Computed values

We ran DFT-PBEsol on rhombohedral ordered LiLuPdSi0.5Ge0.5 [R3m] (1 + 1 superlattice) (remark: doubtful) and found that its harmonic mean of the directional hole effective masses is 0.242 mₑ. We ran BEEF-vdW on Ga4Se4TeS [Imm2] (1 + 1 superlattice) and found that its harmonic mean of the directional hole effective masses is 0.479 mₑ and its median optical transition energy is 5.074 eV. We ran DFT-r2SCAN on tetragonal BSi2As [I-42d] (remark: doubtful: the gap is so narrow that the bands may be inverted) and found that its harmonic mean of the directional hole effective masses is 0.254 mₑ. When orthorhombic ordered Sn0.5Ge0.5S [Pmc21] (1 + 1 superlattice) is calculated with WC, the harmonic mean of the directional hole effective masses is 0.672 mₑ. When tetragonal ordered Si0.5Ge0.5O2 [I-4] (1 + 1 superlattice) is calculated with LAK (remark: doubtful), the harmonic mean of the directional hole effective masses is 5.418 mₑ. When tetragonal ScSeF [P4/nmm] is calculated with HISS+SOC, the harmonic mean of the directional hole effective masses is 0.412 mₑ. When ScInO3 [R3c] is calculated with mBJ (remark: doubtful), the harmonic mean of the directional hole effective masses is 2.977 mₑ. When Sr2CeZrN4 [P2/m] (1 + 1 superlattice) is calculated with DFT (LDA) (remark: doubtful: the gap is so narrow that the bands may be inverted), the harmonic mean of the directional hole effective masses is 0.383 mₑ. When cubic barium zirconium oxide [Pm-3m] is calculated with DFT-PBEsol (remark: doubtful), the harmonic mean of the directional hole effective masses is 1.216 mₑ. We ran DFT-HSE06 on MgAlGaSe4 [P222] (1 + 1 superlattice) (remark: doubtful) and found that its harmonic mean of the directional hole effective masses is 1.200 mₑ. We ran DFT-HSE06 on trigonal SrCaMgH6 [P3m1] (1 + 1 superlattice) and found that its harmonic mean of the directional hole effective masses is 0.470 mₑ. When zircon-type gadolinium(III) arsenate is calculated with DFT-HSE06 (remark: doubtful), the harmonic mean of the directional hole effective masses is 1.883 mₑ. We ran LMBJ on trigonal ordered Cs0.5K0.5BaSb [P-3m1] (1 + 1 superlattice) and found that its harmonic mean of the directional hole effective masses is 0.235 mₑ. We ran r2SCAN+D3(BJ) on HfTiZr2S2Se6 [Pm] (1 + 1 superlattice) and found that its harmonic mean of the directional hole effective masses is 0.305 mₑ and its median optical transition energy is 2.764 eV. We ran DFT-PBEsol on orthorhombic PtSnO [Pca21] and found that its harmonic mean of the directional hole effective masses is 1.100 mₑ. When orthorhombic ordered CaCd0.5Zn0.5Se2 [Pmm2] is calculated with DFT-PBEsol, the harmonic mean of the directional hole effective masses is 1.350 mₑ.